Simulation summary

[ωB97M-V/SMD//B3LYP-D4] TS1 for Ga–O cleavage by H₃PO₄ in the Ga₂O₃ cluster model Ga(OH)F(H₂O)-OGa(OH)₂(H₂O) in aqueous solution, 3 further explicit waters, etchant at 1 mol/L, a path on which the metal first binds the new group; at this point: Ga-O forms: Ga-O WBO (bond to leaving group) = 0.50, intrinsic atomic orbital (IAO) charge on the Ga center = 1.39 e, charge of the departing O atom in the intrinsic atomic orbital basis = -0.82 e, bond order (Wiberg) of the nascent Ga–O bond = 0.12